DFT results

Within rev-vdW-DF2, a bilayer of GaSe-type GaInS2 (S-Ga-In-S from the bottom) on HfSe2 midway between AbC AccA and AbC BaaB stacking (atomic planes listed from the bottom, A/B/C for anions, layers strained to share one in-plane unit cell) (remark: not checked against measurements) is found to have an electrostatic potential step (vacuum above minus below) of -328.3 mV. a bilayer of GaSe-type Ga2SSe (Se-Ga-Ga-S from the bottom) on ZrS2 midway between AbC AccA and AbC BaaB stacking (atomic planes listed from the bottom, A/B/C for anions, layers strained to share one in-plane unit cell) was studied in rev-vdW-DF2 (remark: not checked against measurements), where its electrostatic potential step (vacuum above minus below) equals -168.8 mV. Within rev-vdW-DF2, a bilayer of PtSSe (Se-Pt-S from the bottom) on GaS midway between AbbA BaC and AbbA CbA stacking (atomic planes listed from the bottom, A/B/C for anions, layers strained to share one in-plane unit cell) (remark: not checked against measurements) is found to have an electrostatic potential step (vacuum above minus below) of -809.0 mV. a bilayer of ZrSSe (Se-Zr-S from the bottom) on ZrS₂ in AbC BaC stacking (atomic planes listed from the bottom, A/B/C for anions, layers strained to share one in-plane unit cell) was studied in HSE06-D3(BJ) on r2SCAN+rVV10 geometries (remark: not checked against measurements), where its electrostatic potential step (vacuum above minus below) equals -1.6 mV.